HSE06 on r2SCAN geometries predicts that Cu migration by the vacancy mechanism in Mo2N (I41/amd) (on Mo's site, paired with a vacancy of Mo) (remark: not checked against measurements; the host's order may not be its lowest; the perfect host can distort, which makes this less sure; a hybrid on so coarse a k-mesh is unreliable in a metal; activation energies built on it missed their lab check) has a 3D migration barrier of 2.83 eV.
rev-vdW-DF2 predicts that H diffusion toward the bulk at the Pt(111) surface (H at 2.1 at./nm², from its strongest binding site on the surface to its strongest within 2.15 Å below it) has an overall ΔE‡ (no ZPE correction) of 0.93 eV, a ΔE_ZPE (transition state minus initial state) of -0.1 eV and a kinetic prefactor (300 °C) of 1.1e+13 s⁻¹.
DD-RSH-CAM predicts that an yttrium dopant on an antimony site in antimonselite (Sb2Se3) (4c Wyckoff site, 6 Se neighbors, mean distance 2.95 Å) (remark: the carriers may be the host's own; a charge may not be stable) has a transition level ε(2+/0) measured from the VBM of 0.29 eV, a transition level ε(2+/0) measured down from the CBM of 1.11 eV, a transition level ε(0/2-) measured from the VBM of 1.31 eV and a transition level ε(0/2-) measured down from the CBM of 0.09 eV.
HSE06 on r2SCAN+rVV10 geometries predicts that m-phase HfO2 with P21/c symmetry (film constrained in plane to the (011) net of the polar phase, biaxially strained by -1%, in its own energetically favored orientation) (remark: not checked against measurements) has a highest occupied level relative to that of the polar Pca2_1 film, aligned at the anions of -0.07 eV and an anion-aligned conduction band edge, with the polar Pca21 film's conduction band edge as zero of -0.26 eV.
harmonic transition-state theory on r2SCAN+rVV10//rev-vdW-DF2 predicts that the reaction Al(iPr-amd)Cl2* → Al(iPr-amd)Cl* + Cl* on Al-terminated θ-CuAl2(001) (iPr-amd: N,N'-diisopropylacetamidinate) (remark: the same calculation in rev-vdW-DF2 missed its lab check on barriers) has a base-10 logarithm of the forward reaction rate constant in s⁻¹ at 200 °C of 9.2, a base-10 logarithm of the forward reaction rate constant in s⁻¹ at 300 °C of 9.9, a base-10 logarithm of the forward reaction rate constant in s⁻¹ at 400 °C of 10.4, a lg(k_rev/s⁻¹) at 300 °C, site-normalised, unit coverages of 10.0 and a log10 of the reaction probability per gas-surface collision at 300 °C of -0.1.
optB88-vdW//r2SCAN+rVV10 predicts that pentakis(dimethylamido)tantalum adsorbed on a-Si3N4 with an areal density of 4.3 per nm² for NH2 and 4.3 per nm² for NH (1.16 nm² supercell) (remark: not checked against measurements; one patch of a glass that a learned potential made; the slab has a lower form) has a molecular ΔE_ads (negative for binding) of -1.27 eV.
PBEsol on r2SCAN+rVV10 geometries gives (Al, Sb) co-doped rutile TiO2 with 2 Al and 2 Sb on Ti sites in 8 formula units (lowest arrangement found, stress-free, space group Cmmm, the ideal rutile cell's axes a ≤ b) (remark: not checked against measurements) an average BEC of Sb along a of 6.03 e, a site-averaged b-axis Born effective charge of antimony of 6.03 e, an average Born effective charge of Sb along the c axis of 4.93 e, an average BEC of O along a of -2.40 e, a site-averaged b-axis Born effective charge of oxygen of -2.40 e and an average Born effective charge of O along the c axis of -2.89 e.
RPBE//rev-vdW-DF2 gives the reaction CH2CHCHCH2O* → CH2CHCCH2O* + H* on Ru(10-15) an activation barrier relative to the adsorbed reactant of 1.23 eV.
ωB97M-V/C-PCM//B3LYP-D4 gives the aqueous reaction H3PO4 + Si(OSiH3)3(NHSiH3) → SiH3(NH2) + Si(OSiH3)3(OP(O)(OH)2) (undissociated molecules at 1 mol/L in pure water, no explicit solvent) (remark: checked against only a few measurements) a ΔG at 25 °C of -27.9 kJ/mol.
PBE0-D3(BJ) gives gaseous GeF4(NH2Me) a r_min(Ge–F), centre to ligand of 1.718 Å, a d_max(Ge-F), center to ligand of 1.728 Å, an interatomic distance between the central germanium atom and the nitrogen atom of the ligand of 2.096 Å, an intrinsic atomic orbital charge on the central Ge of 1.92 e and a QTAIM atomic charge q(Ge) at the central atom of 2.69 e.
r2SCAN gives silver hopping between interstitial positions in beta-SiC (path: the lowest for long-range travel, charge +1) (remark: a rival form or path lies close; not checked against measurements) a diffusion barrier at -1.5% volume change under isotropic (hydrostatic) strain of 1.045 eV, a diffusion barrier at +1.5% volume change under isotropic (hydrostatic) strain of 1.007 eV, a migration energy at -2% biaxial strain in the (001) plane for the most favorable orientation of 1.020 eV, a migration energy at +2% biaxial strain in the (001) plane for the most favorable orientation of 0.951 eV, a migration energy at -1% strain under uniaxial stress along [110], most favorable orientation of 0.917 eV and a migration energy at +1% strain under uniaxial stress along [110], most favorable orientation of 0.891 eV.
HISS predicts that O vacancy in the vicinity of the a-InGaZnO4/a-Al2O3 interface (5.1 Å from interface 1 on the amorphous Al2O3 side) (remark: one site in one model; shallow levels aren't counted; a nearby site is lower; a lower state of another sort isn't counted; a lower structure may be missing) has a stable charge q between the valence and conduction band edges of a-InGaZnO4 of 2 e.
RPBE gives a Si dangling bond (backed by two N and one O) near the interface of Si4O5N2 on Si(001) (1.9 Å into the amorphous Si4O5N2 from interface 1, total charge 0, reaction: Si-H + NH3 → Si-NH2 + H2) (remark: one path at one site in one model; an end point may not be fully relaxed; the path dips below its start; not checked against measurements) an energy of the initial state with respect to a lone neutral passivated site and a free NH3 molecule of 0.44 eV.
PBE0-D3(BJ) predicts that the gas-phase reaction ScF2 → ScF + F (remark: not checked against measurements; a ground state's spin is unsure) has a bond dissociation enthalpy (BDE) at 298 K of 625.0 kJ/mol and a molar reaction entropy Δ_rS_m at 298 K and 1 bar of 105 J/(mol K).
r2SCAN + spin-orbit coupling + Boltzmann transport with a constant mean free path predicts that La3RuI3 (P21/m) (r2SCAN structure, axes b < a < c) (remark: not checked against measurements; without dispersion, so weakly bound layers or chains may lie too far apart; its Fermi surface is small, so slight doping could change this greatly; it has a gap, or nearly one, in some functional, so may be no metal) has a transverse orbital magnetoresistance Δρ/ρ at Bλ = 100 T nm (averaged over three axes) of 6.6 %, a transverse orbital magnetoresistance Δρ/ρ at Bλ = 1000 T nm (averaged over three axes) of 130 %, a longitudinal orbital magnetoresistance Δρ/ρ at Bℓ = 100 T nm, averaged over three axes of 4.0 % and a longitudinal orbital magnetoresistance Δρ/ρ at Bℓ = 1000 T nm, averaged over three axes of 32 %.
optB88-vdW//r2SCAN+rVV10 predicts that the reaction HfCp(NMe2)3 → Hf(NMe2)3* + C5H5* (HfCp(NMe2)3 = (cyclopentadienyl)tris(dimethylamido)hafnium) on clean Mo(110) surface (1.12 nm² supercell) (remark: r2SCAN+rVV10 missed its lab check on barriers; a higher saddle may lie on the way; crowded by its periodic images; the saddle covers only part of the step) has a reaction barrier from the adsorbed state of 0.90 eV and a ΔETS (vs. separated reactants) of -1.99 eV.
r2SCAN+rVV10 gives the reaction Ti* + 2 BBr3(g) → [2 B in Ti's place, with 2 Br adsorbed]* + TiBr4(g) at a top Ti atom (originally bonded to 5 O) on bare rutile TiO2(110) (1.15 nm² cell) (remark: not checked against measurements; sensitive to the slab's thickness) a ΔE_rxn of the conversion of -3.85 eV.
RPA@PBEsol//r2SCAN+rVV10 predicts that AlMe2Cl adsorbed on AlN(0001), with NH2 on three in four of the top Al atoms and NH3 on the rest (adsorbed without dissociation, 1.00/nm²) (remark: not checked against measurements; the slab has an unscreened polarization field; counts from the monomer, though the vapour can be largely dimers) has an Ead (negative values indicate attraction to the surface) of -1.14 eV.
transition-state theory on r2SCAN+rVV10 predicts that the etch step *Re + *Cl → ReCl(g) (the Re is an adatom, and takes Cl from the terrace) on Re(0001) with 1.0 Cl per nm² on its terrace (1.05 nm² cell) (remark: not checked against measurements; the products lie above the transition state) has a log10(k/s⁻¹) for barrier crossing at 25 °C of 2.3, a log10(k/s⁻¹) for barrier crossing at 250 °C of 6.9 and a log10(k/s⁻¹) for barrier crossing at 600 °C of 9.4.
binary-encounter-Bethe (BEB) theory on Hartree-Fock orbitals with an ωB97M-V threshold predicts that gaseous Rh(Me-amd)2 (name: bis(N,N'-dimethylacetamidinato)rhodium) (remark: not checked against measurements; Hartree-Fock's electronic state may differ from DFT's) has an electron-impact ionisation rate coefficient for Maxwellian electrons at kT = 2 eV of 1.7e-15 m³/s, an electron-impact ionisation rate coefficient for Maxwellian electrons at kT = 3 eV of 9.5e-15 m³/s, an electron-impact ionisation rate coefficient for Maxwellian electrons at kT = 5 eV of 5e-14 m³/s and an electron-impact ionisation rate coefficient for Maxwellian electrons at kT = 10 eV of 2.4e-13 m³/s.
r2SCAN+rVV10//rev-vdW-DF2 gives CH3C(CH2)C(CH2)CH2 adsorbed on Ru/Si-terminated CsCl-type RuSi(110) (remark: the same calculation in rev-vdW-DF2 missed its lab check) a formation energy referenced to gas-phase CH4 and H2 of 5.79 eV.
HSE06 ΔSCF on r2SCAN geometries predicts that the gallium vacancy in zinc-blende GaP (F-43m) (charge -3, atom: P with 3 Ga at 2.31 to 2.32 Å, 2.1 Å from the defect) (remark: such values missed their lab check, which had only other elements) has a P 2p core-level binding energy shift from the defect-free crystal of -1.67 eV.
PBEsol predicts that anatase TiO2:In,Ta (4 In and 4 Ta at Ti sites, 8-formula-unit cell) (lowest in energy of the arrangements tried, cell shape and volume relaxed) (remark: the same calculation in r2SCAN+rVV10 missed its lab check; these methods wrongly put other TiO2 phases below rutile) has a relative energy (rutile = 0) of -2.0 meV per formula unit.
binary-encounter-Bethe (BEB) theory on Hartree-Fock orbitals with an ωB97M-V threshold predicts that gaseous MoMe5 (name: pentamethylmolybdenum) (remark: not checked against measurements; Hartree-Fock's electronic state may differ from DFT's) has a maximum total electron-impact ionization cross section of 20.7 Å² and a position of the maximum in the electron ionisation cross-section of 72 eV.